monoclinic Ga₂O₃, O vacancy, threefold (two octahedral Ga neighbors) O site, charge +2 by PBEsol (partly with r2SCAN force constants) + T-matrix (remark: not checked against measurements; the defect's scattering is probably a little low; a charged defect's resonance can depend on the cell's size; a lower structure may have been missed; this charge state may not be the stable one) => lowest phonon resonance frequency (sharp or broad resonance) in the scattering phase shifts 2.0 THz
diamond-cubic Ge (Fd-3m), Se on Ge's site, neutral by HSE06 (partly with r2SCAN force constants) + T-matrix (remark: not checked against measurements; rough, as its electronic state depends on the k-points; the force constants are rough) => lowest phonon resonance frequency (sharp or broad resonance) in the scattering phase shifts 4.8 THz
ZnInGaO₄ (R3m), Zn vacancy, ordered model, charge -2 by r2SCAN + T-matrix (remark: not checked against measurements; the defect's scattering is probably a little low; a charged defect's resonance can depend on the cell's size; the real, disordered material conducts heat much less well; a lower structure may have been missed; this charge state may not be the stable one) => lowest phonon resonance frequency (sharp or broad resonance) in the scattering phase shifts 2.4 THz
zinc-blende GaAs (F-43m), Si on Ga's site, charge +1 by r2SCAN + T-matrix (remark: not checked against measurements; the defect's scattering is probably a little low; a charged defect's resonance can depend on the cell's size) => lowest phonon resonance frequency (sharp or broad resonance) in the scattering phase shifts 3.5 THz